MgCu$_2$S$_2$ (#164) / rSCAN / computed lowest direct band-gap energy E$_{dir}$ 1.438 eV
Bi4Sb2S3 (P-3m1) / HSE06+D3 (remark: without LO-TO splitting) / highest Γ-point phonon frequency 231 cm⁻¹
HfPt$_3$S$_8$ (#164), +3% biaxial strain parallel to (0001) / SG4 / computed band gap 0.3 eV
ZrRuRhGa (#216) / HSE06 hybrid DFT / computed band gap 0.0 eV